Computed values

α-cristobalite SiO$_2$(101) surface with 4.9 single silanol groups per nm², N atom (in C4H11N2, which has no bond to the surface; bonded to H and 2 C; donating an H bond to O; N-C 1.32 to 1.45 Å) of reacted N,N'-dimethylacetamidine (turned into C4H11N2 (with H from the slab, with no bond to the surface)), coverage = 0.61/nm2 by r2SCAN ΔSCF on r2SCAN+rVV10 geometries (remark: its lab check passed, but had no case like this; other products may be lower) -> N 1s core-electron binding energy (CEBE) from the adsorbate-free substrate's vacuum level on a scale anchored to one measured line 406.34 eV